DFT results

Formula  Space group  Method  Result
GaNi6Ge  P4/mmm, no. 123  r²SCAN  magnetisation 0.17 T; spin polarisation at Fermi level -75 %
AlNi3Sc2  P63/mmc, no. 194  r²SCAN  mean Bader basin volume (Sc) 11.0 Å³; mean Bader basin volume (Ni) 18.0 Å³; mean Bader basin volume (Al) 9.7 Å³
Pb2SeO4F2  C2/c, no. 15  r2SCAN shifted to the HSE06 gap  refractive index at long wavelengths 1.93; electronic permittivity 3.74; refractive index at 589 nm 1.97; birefringence at long wavelengths 0.037; birefringence at 589 nm 0.040; Abbe number 33
CsAg2AlF6  R-3  r2SCAN+SOC  valence spin splitting 0.00 meV; valence spin splitting coefficient α 0.00 eV Å; conduction spin splitting 0.00 meV; conduction spin splitting coefficient α 0.00 eV Å
Pd5In2Ge  Pbam  r²SCAN  plasma frequency 4.31 eV; rms Fermi velocity 5.82 ×10⁵ m/s; resistivity times mean free path 16.1 ×10⁻¹⁶ Ω m²; lowest plasma frequency 3.80 eV; highest plasma frequency 4.98 eV; resistivity times mean free path along best axis 12.4 ×10⁻¹⁶ Ω m²
Pd5CaSb2  Immm, no. 71  r²SCAN  unscreened plasma energy of free electrons 3.77 eV; least unscreened plasma energy over polarisations 3.33 eV; lowest plasmon 13.07 eV; plasmonic quality −ε1/ε2 at 633 nm 0.37; sunlight absorbed by an opaque piece 40 %; daylight through a 10 nm film 34 %
TlTi2F7  Cmmm  r2SCAN+U  electrons per atom (filled shells, F 2p) 5.6; band centre from the valence band top (filled shells, F 2p) -5.61 eV
Sn2KCs2F7  C2/m, no. 12  r²SCAN  electron effective mass 0.68 m_e